Simulation summary

reaction chd* → cyclo[CH2CHCHCHCHCH]* + H* on Mo(110) precovered with 1.7 PhEt per nm², 1.75 nm² cell, PhEt: ethylbenzene, chd: 1,3-cyclohexadiene
functional: rev-vdW-DF2
remark: this method missed its lab check on clean surfaces' barriers; the layer rearranges into a higher form than its reference, and a lower one may exist; the search may have missed a lower arrangement of the layer; any barrier to entering the layer is left out
energy of the transition state relative to the gas-phase reactant: -1.94 eV

NH₃(ad) → NH₂(ad) + H(ad) on Cp/Ru(101̄5) (Cp precoverage 1.8 × 10¹⁴ cm⁻²), 1.69 nm² cell
functional: rev-vdW-DF2
remark: this method missed its lab check on clean surfaces' barriers; any barrier to entering the layer is left out
energy of the transition state relative to the gas-phase reactant: -0.21 eV

IrCl₃* → IrCl₂* + Cl* on Ir(111) precovered with 7.8 Si/nm², 1.03 nm² cell
functional: RPBE//rev-vdW-DF2
remark: the surface itself rearranges
energy of the transition state relative to the gas-phase reactant: -3.78 eV